First-principles data

formula; space group; method; remark; result
Ti2CuZn; P4/mmm; r2SCAN; -; "interband ε2 at 0.5 eV 56; interband ε2 at 0.75 eV 30; interband ε2 at 1 eV 29; interband ε2 at 1.25 eV 26; interband ε2 at 1.5 eV 24; interband ε2 at 2 eV 19"
Sc3Zr2Co2; C2/m; r2SCAN; metallic, and in good metals electrons carry most of the heat; "Pugh ratio (K/G) 2.11; longitudinal elastic wave velocity (vl) 5.01 km/s; transverse sound velocity 2.70 km/s; vm 3.01 km/s; Debye temperature (ΘD) 333 K; lower limit of lattice thermal conductivity 0.80 W/m·K"
LaAgSi2; P2_1/m; r2SCAN; -; "⟨q_Bader⟩(La) 1.46 e; ⟨q_Bader⟩(Ag) -0.40 e; ⟨q_Bader⟩(Si) -0.53 e"
Nb2V4W3; P-3m1; r2SCAN; -; "mean Bader basin volume V_Bader of Nb 15.5 Å3; mean Bader basin volume V_Bader of V 11.3 Å3; mean Bader basin volume V_Bader of W 20.0 Å3"